## zircon (ZrSiO<sub>4</sub>), N<sub>O</sub>-Y<sub>Zr</sub>, charge 0, spin 1, about Cs symmetry, nucleus: Y with 7 O at 2.20 to 2.38 Å and 1 N at 2.69 Å, part of the defect, 2.69 Å from the atom with the most spin
HSE results
remark: the isotropic part lacks core polarization
isotropic part of the ⁸⁹Y hyperfine tensor: 0.62 MHz
A<sub>dip</sub>(⁸⁹Y) (A∥ = A<sub>iso</sub> + 2A_dip): -1.18 MHz

## alpha-quartz GeO2 [P3121], F on O's site next to Y on Ge's site, charge -1, spin 1/2, about C1 symmetry, nucleus: Y with 3 O at 2.06 to 2.09 Å and 1 F at 2.16 Å, part of the defect, 3.11 Å from the atom with the most spin
PBEsol on HSE06 geometries results
remark: this charge is never the stable one; the isotropic part lacks core polarization
isotropic part of the ⁸⁹Y hyperfine tensor: -24.0 MHz
A<sub>dip</sub>(⁸⁹Y) (A∥ = A<sub>iso</sub> + 2A_dip): -2.43 MHz

## corundum (aluminum oxide), Y<sub>Al</sub>-Y<sub>Al</sub>, charge -1, spin 1/2, about C1 symmetry, nucleus: Y with 7 O at 2.08 to 3.05 Å, part of the defect and with the most spin
r2SCAN on HSE06 geometries results
remark: hardly checked against measurements for such a metal; the orbital term is left out, and may be large; the isotropic part lacks core polarization
isotropic part of the ⁸⁹Y hyperfine tensor: -74.0 MHz
A<sub>dip</sub>(⁸⁹Y) (A∥ = A<sub>iso</sub> + 2A_dip): -7.15 MHz

## monoclinic hafnia [P2<sub>1</sub>/c], Sn<sub>Hf</sub>-Y<sub>Hf</sub>, charge 0, spin 1/2, about C1 symmetry, nucleus: Y with 7 O at 2.15 to 2.39 Å, part of the defect, 4.5 Å from the atom with the most spin
r2SCAN on HSE06 geometries results
remark: the isotropic part lacks core polarization
isotropic part of the ⁸⁹Y hyperfine tensor: -11.3 MHz
A<sub>dip</sub>(⁸⁹Y) (A∥ = A<sub>iso</sub> + 2A_dip): -2.93 MHz

## cubic yttria, Zn<sub>Y</sub>, charge +1, spin 1, on the Y site with 6 O at a mean 2.28 Å, about C2 symmetry, nucleus: Y with 6 O at 2.24 to 2.33 Å, 2.26 Å from the atom with the most spin, mean of 2 alike
PBEsol on HSE06 geometries results
remark: a lower, rearranged state exists; the isotropic part lacks core polarization
isotropic part of the ⁸⁹Y hyperfine tensor: 3.53 MHz
A<sub>dip</sub>(⁸⁹Y) (A∥ = A<sub>iso</sub> + 2A_dip): 0.09 MHz

## HZO [Pc], Ta<sub>Hf</sub>-Y<sub>Zr</sub>, polar orthorhombic phase, Hf and Zr in alternate (001) planes, charge +1, spin 1/2, about C1 symmetry, nucleus: Y with 8 O at 2.19 to 3.02 Å, part of the defect, 2.38 Å from the atom with the most spin
PBEsol on HSE06 geometries results
remark: a lower, rearranged state exists; the isotropic part lacks core polarization
isotropic part of the ⁸⁹Y hyperfine tensor: 1.06 MHz
A<sub>dip</sub>(⁸⁹Y) (A∥ = A<sub>iso</sub> + 2A_dip): -0.54 MHz